Calculated properties

Q: What does DFT (r2SCAN) give for the (110) surface of MgAl2GeN4 (space group I-42m)?
A: The surface energy is 2.22 J/m².

Task: estimate the RPBE result for a (11-26)-oriented PtCd2In surface (space group P6_3/mmc, No. 194).
Answer: surface energy 0.58 J/m²

Task: estimate the DFT (r2SCAN) result for a (11-20)-oriented Zr3Ti2Ga3 surface (space group P6_3/mcm, No. 193).
Answer: surface energy 2.04 J/m²

Q: What does DFT (r2SCAN) give for the (332) surface of In3GaO6 (space group Ia-3)?
A: The surface energy is 1.13 J/m².

Q: What does DFT (r2SCAN) give for a (0001)-oriented Mn5Pd10In4Sb surface (space group R-3m, No. 166)?
A: The surface energy is 1.09 J/m².

Task: estimate the r²SCAN+rVV10 result for the (001) surface of matlockite-type BaIF (space group P4/nmm).
Answer: surface energy 0.19 J/m²

Task: estimate the DFT (r2SCAN) result for a (130)-oriented Hf2ZnN surface (space group Cmcm, No. 63).
Answer: surface energy 1.95 J/m²

Q: What does DFT (r2SCAN) give for a (211)-oriented Mn2Pt6B surface (space group Fm-3m, No. 225)?
A: The surface energy is 1.91 J/m².

Task: estimate the DFT (r2SCAN) result for the (001) surface of Ba3Ni2O7 (space group I4/mmm).
Answer: surface energy 0.31 J/m²

Task: estimate the DFT (r2SCAN) result for a (411)-oriented Cu5Zn8 surface (space group I-43m, No. 217).
Answer: surface energy 1.47 J/m²

Q: What does DFT (r2SCAN) give for a (221)-oriented Fe2HfAl surface (space group Fm-3m, No. 225)?
A: The surface energy is 2.07 J/m².

Task: estimate the r²SCAN+rVV10 result for a (132)-oriented La2Zn5Al surface (space group Cmcm, No. 63).
Answer: surface energy 1.20 J/m²